Calculated properties

Formula & Space group & Method & Incompressibility [GPa] \\
\hline
LaPd2Al9 & #141 & DFT (r2SCAN) & 102 \\